| Crystal | Space group | Case | Functional | Result |
|---|---|---|---|---|
| ordered Zr0.25Ti0.75Si0.5Ge0.5 | No. 6 | +0.8% biaxial strain in the (010) plane | DFT-PBE | V/N 16.5 A^3/atom |
| Sn2STe | - | sheet, +2% biaxial strain in its plane | DFT-PBE | mean nearest-neighbour distance 2.724 Å; thickness between the outermost atoms 2.890 Å; minimum distance from Sn to its nearest neighbors 2.557 Å; longest Sn–X distance (X = first-shell neighbor) 3.169 Å |
| ordered HTa0.5Nb0.5S3 | No. 146 | - | DFT-PBE | N(E) within ~0.2 eV of E_F 0.238 states/eV per atom |
| ordered PbZr0.5Ti0.5O3 | No. 44 | +0.75% shear strain between [001] and [010] | DFT-PBE | direction-averaged hole mass m_h (harmonic mean) 0.526 mₑ |